With r2SCAN+rVV10, we obtain for BaAgP [P2₁3] a calculated minimum vertical gap between the valence and conduction bands of 1.34 eV. With r2SCAN meta-GGA, we obtain for CaV₂Ru₃ [P4/mmm] a calculated energy band gap of 0.00 eV. Calculations on Pd₂MnIn [P4/mmm] with r2SCAN meta-GGA yield a ħω_p (intraband, unscreened) of 5.82 eV, a lowest of the three principal unscreened plasma energies of 5.04 eV, a lowest plasmon frequency of 11.86 eV, a Q_LSP (−ε′/ε″) at 633 nm of 0.19, a solar energy absorption of an opaque layer of 35 % and a T_vis of a 10 nm film of 34 %. With r2SCAN shifted to the HSE06 gap, we obtain for palladium sulfate (PdSO₄) [P4₂/m] a direct-transition absorption onset at α = 1 × 10⁴ cm⁻¹ of 3.80 eV, a calculated blueshift of the absorption onset from the bandgap of 0.21 eV, a direct-transition absorption onset at α = 10 × 10⁴ cm⁻¹ of 3.87 eV, an α_dir(589 nm) of 0.00 per μm and an ideal solar conversion efficiency of a 0.5 micron thick PV cell without phonon-assisted absorption of 0.2 %. Calculations on full-Heusler Rh₂HfAl with r2SCAN meta-GGA yield a number of electrons in occupied 4d states per Rh atom of 8.3, a rhodium 4d band centre (filled states only, Fermi level at zero) of -3.48 eV, a number of electrons in occupied 5d states per Hf atom of 2.9, a hafnium 5d band centre (filled states only, Fermi level at zero) of -3.72 eV, a number of electrons in occupied 3p states per Al atom of 2.2 and an aluminum 3p band centre (filled states only, Fermi level at zero) of -3.99 eV. With r2SCAN meta-GGA, we obtain for Ga₃Ge [P4/mmm] a resistivity–mean free path product along the worst axis of 6.27 ×10⁻¹⁶ Ω m². Calculations on Y₄Ag₂AuAl [R3̄m] with r2SCAN meta-GGA (remark: metallic, and in good metals electrons carry most of the heat) yield a Pugh's ductility index (B/G) of 2.67, a longitudinal wave velocity of 4.05 km/s, a shear sound velocity of 2.02 km/s, a mean acoustic wave velocity of 2.27 km/s, a θ_D of 235 K and a κ_min of 0.55 W m-1 K-1. Calculations on HgTiCl₃ [P1̄] with r2SCAN+U+rVV10 yield a ΔH_f of -1.43 eV atom⁻¹. Calculations on NaLi₃TiSe₄ [P4̄3m] with r2SCAN+rVV10 shifted to the HSE06 gap yield a direct-transition absorption onset at α = 10 × 10⁴ cm⁻¹ of 3.65 eV, an α_dir(589 nm) of 0.00 per μm and an ideal solar conversion efficiency of a 0.5 micron thick PV cell without phonon-assisted absorption of 1.1 %. With r2SCAN meta-GGA, we obtain for CaMnIn5 [P4/mmm] (remark: metallic, and in good metals electrons carry most of the heat) a Pugh's ductility index (B/G) of 1.86, a longitudinal wave velocity of 3.48 km/s, a shear sound velocity of 1.95 km/s, a mean acoustic wave velocity of 2.17 km/s, a θ_D of 223 K and a κ_min of 0.49 W m-1 K-1. Calculations on Ag5TeSe2 [I4/mmm] with r2SCAN+rVV10 yield a DOS at E_F with SOC of 0.52 per eV per atom. With r2SCAN+rVV10, we obtain for BaGeSe₃ [Cmce] an energy above hull (E_hull) of 45 meV/atom, an E_coh of 4.06 eV atom⁻¹ and a density ρ of 5.14 g cm⁻³. In experiments on BaGeSe3 (orthorhombic), the density is 4.74 g/cm³ (directly measured, below X-ray density). Calculations on C₈H₆Br₄ [P2₁/c] with r2SCAN+rVV10 yield an electron effective mass m* of 4.10 m_e. With r2SCAN+rVV10, we obtain for EuBi₃O₄Cl₃ [I4mm] a site-projected magnetic moment of Eu of 6.48 Bohr magnetons. With r2SCAN+rVV10, we obtain for Ag₂MgSiSe₄ [I4̄2m] an effective mass of holes in the a–b plane of 0.77 m_e and a hole effective mass along c of 5.2 m_e. Calculations on Ag₃Zn₄ [Immm] with r2SCAN meta-GGA yield an average net Bader charge per Ag atom of -0.30 e and an average net Bader charge per Zn atom of 0.23 e. With r2SCAN meta-GGA, we obtain for WPd₆Al [P4/mmm] a C11 of 291 GPa, a C12 of 167 GPa, a C13 of 165 GPa, a C33 of 287 GPa, a C44 of 106 GPa and a C66 of 115 GPa. With r2SCAN meta-GGA, we obtain for Ca₅Ni₂Sb [I4/mcm] a closest Ni–Ni contact distance of 2.27 Å, a Ca–Ni nearest-neighbor distance of 2.97 Å and a Ca–Sb nearest-neighbor distance of 3.30 Å. With r2SCAN meta-GGA, we obtain for LiBa₃Pu₂O₉ [Cm] a DOS effective mass m_d* of the conduction band of 8.5 m_e, an electron effective density of states (Nc) at 300 K of 6.2e+20 per cm³, an energy separation to the next conduction band of the same spin of 0.02 eV, an opposite-spin CB edge relative to the overall CB minimum of 0.35 eV, a m_h* of 12 m_e and a valence band DOS mass of 7.6 m_e. Calculations on PaFeSi₂ [Pnma] with r2SCAN meta-GGA yield an average volume per atom of 16.1 Å³/atom. Calculations on RhIrTaO₆ [P4₂nm] with HSE06 hybrid DFT yield a max abs(m) in Ir atomic spheres of 0.45 Bohr magnetons. With HSE06 hybrid DFT, we obtain for Cd2OTe [I-42d] a calculated minimum vertical gap between the valence and conduction bands of 0.61 eV, a calculated electronic band gap E_g with SOC included of 0.39 eV and a calculated direct gap E_g,dir with spin-orbit coupling included of 0.52 eV. With HSE06 hybrid DFT, we obtain for Zr₂TiO₆ [P4₂/mnm] a calculated energy band gap of 4.20 eV. With r2SCAN meta-GGA, we obtain for Ac₂MgTiS₆ [C2/m] a splitting of the top two valence bands of 0.19 eV. With r2SCAN+rVV10, we obtain for C₅H₃ClCuN₂O₂ [Pc] a C–H nearest-neighbor distance of 1.08 Å, a C–O nearest-neighbor distance of 1.24 Å, a C–N nearest-neighbor distance of 1.33 Å, a Cu–O nearest-neighbor distance of 1.95 Å and a Cu–Cl nearest-neighbor distance of 2.22 Å. With r2SCAN meta-GGA, we obtain for Y₂AgGa₈ [P4/mmm] an ε_2^inter(0.5 eV) of 126, an ε_2^inter(0.75 eV) of 63, an ε_2^inter(1 eV) of 43, an ε_2^inter(1.25 eV) of 39, an ε_2^inter(1.5 eV) of 33 and an ε_2^inter(2 eV) of 32. With r2SCAN meta-GGA, we obtain for Gd3Al2 [P42/mnm] a log-log slope of magnetic moment versus volume of 0.01 and a bulk modulus of 59.0 GPa. With r2SCAN meta-GGA, we obtain for Sc₂Pd₆B [Fm3̄m] an average volume per atom of 15.0 Å³/atom. Calculations on Ba₄FeTa₁₀O₃₀ [Imm2] with HSE06 hybrid DFT yield a calculated energy band gap of 2.61 eV. With r2SCAN+U, we obtain for Cs2ThPu3O12 [R-3] a site-projected magnetic moment of Pu of 1.93 Bohr magnetons. With r2SCAN meta-GGA, we obtain for LaIr₃Si₇ [R3̄c] an average volume per atom of 15.7 Å³/atom. With r2SCAN meta-GGA, we obtain for La₃Ni₃Ru [C2/m] a closest Ni–Ni contact distance of 2.33 Å, a Ni–Ru nearest-neighbor distance of 2.41 Å, a La–Ni nearest-neighbor distance of 2.92 Å and a La–Ru nearest-neighbor distance of 2.99 Å.